{"compound": "zinc-blende GaN", "space_group": "F-43m", "method": "DFT (LDA)", "average high-frequency dielectric constant": 5.944, "zero-frequency electronic refractive index (directional average)": 2.438, "signed birefringence (nε − nω)": 0.000, "experimental value": "electronic permittivity 5.35 (zinc blende, single crystal, 300 K), refractive index 2.5 (zincblende, at 413 nm)"}